Simulation summary

| compound | system | theory | remark | result |
|---|---|---|---|---|
| pristine β-Si₃N₄(0001) | C atom (in C8H12Pt; bonded to 3 H and Pt; C-Pt 2.05 Å) of reacted Pt(MeCp)Me3 (split into C9H15Pt (on N and Si) and H (on N)), θ = 0.67 nm⁻² | r2SCAN on r2SCAN+rVV10 geometries | the surface is metastable, as it has a lower form; other products may be lower | Bader effective charge of carbon in the ground state -0.11 e; Bader charge on core-ionised C, counting the hole's positive charge -1.05 e; Bader electrons gained by the adsorbate upon core-hole creation (overestimates the charge transfer) 0.31 |
| hydroxylated α-Al2O3(0001), with 15.3 bridging OH per nm² | C atom (in a molecule with no bond to the surface; bonded to 3 H and C; one of 4 alike) of intact adsorbed Si(OEt)4, coverage 0.73 per nm² | r2SCAN on r2SCAN+rVV10 geometries | - | Bader effective charge of carbon in the ground state 0.01 e; Bader charge on core-ionised C, counting the hole's positive charge -1.11 e; Bader electrons gained by the adsorbate upon core-hole creation (overestimates the charge transfer) 0.05; spread of initial-state C 1s binding-energy shifts over like sites (maximum minus minimum) 0.56 eV |
| clean Cu₂O(111) | C atom (in C2H5Zn; bonded to 3 H and C, and to Cu of the surface) of reacted ZnEt2 (split into C2H5Zn (on Cu and O) and C2H5O (with O from the slab, with no bond to the surface)), θ = 0.81 nm⁻² | r2SCAN on r2SCAN+rVV10 geometries | another termination may be more stable; the surface is metastable, as it has a lower form; includes a rearrangement of the slab; other products may be lower | Bader effective charge of carbon in the ground state -0.09 e; Bader charge on core-ionised C, counting the hole's positive charge -1.09 e; Bader electrons gained by the adsorbate upon core-hole creation (overestimates the charge transfer) 0.27 |
| OH-terminated amorphous HfO₂ (6.7 OH nm⁻²) | C atom (bonded to 2 H and 2 F) of intact adsorbed CH2F2, θ = 0.84 nm⁻² | r2SCAN on r2SCAN+rVV10 geometries | one small patch, and a learned potential made the glass; less sure, as electrons probably drifted into a level that the hole pulls down | Bader charge on core-ionised C, counting the hole's positive charge 0.18 e; Bader electrons gained by the adsorbate upon core-hole creation (overestimates the charge transfer) 0.14 |
| amorphous SiO2 with 4.1 F per nm² | C atom (bonded to 3 H and Hf) of intact adsorbed Hf(MeCp)2Me(OMe), coverage 0.69 per nm² | r2SCAN on r2SCAN+rVV10 geometries | one small patch, and a learned potential made the glass; the surface is metastable, as it has a lower form; partly dissociated, with a bond stretched by over 18% | Bader effective charge of carbon in the ground state -0.31 e; Bader charge on core-ionised C, counting the hole's positive charge -1.20 e; Bader electrons gained by the adsorbate upon core-hole creation (overestimates the charge transfer) 0.06 |
| bare, unpassivated (001) surface of the C54 polymorph of TiSi₂ | C atom (bonded to 3 H and C; one of 4 alike) of intact adsorbed Si(OEt)4, θ = 0.64 nm⁻² | r2SCAN on r2SCAN+rVV10 geometries | the thin slab distorts; the surface is metastable, as it has a lower form | Bader effective charge of carbon in the ground state 0.08 e; Bader charge on core-ionised C, counting the hole's positive charge -1.10 e; Bader electrons gained by the adsorbate upon core-hole creation (overestimates the charge transfer) 0.42; spread of initial-state C 1s binding-energy shifts over like sites (maximum minus minimum) 0.17 eV |